Calculations on the CaCu5-type ThIr5 (0001)/rhombohedral MgPSe3 (0001) contact with r2SCAN+rVV10 with HSE06 band edges (remark: this method failed a lab check: a barrier's change between two metals on one substrate) yield an n-type SBH of 1.67 eV and a p-type SBH of 1.34 eV.
With r2SCAN+rVV10, we obtain for Fm-3m LiF(100) on P42/mnm GeO2(100), fit 2 an interface separation energy of 0.577 J/m2, a shortest film–substrate distance of 1.88 Å and an interface dipole of -1.10 eV.
Calculations on hexagonal ZnO (10-10)/monoclinic InTaO4 (010) with r2SCAN+rVV10 yield an interface separation energy of 1.87 J/m2, a shortest film–substrate distance of 1.98 Å and an interface dipole of 0.321 eV.
Calculations on PbFI/ZrSeS bilayer with r2SCAN+rVV10 with HSE06 band edges (remark: this method failed a lab check: barrier for holes) yield a valence band offset of ZrSeS with respect to PbFI of 0.731 eV.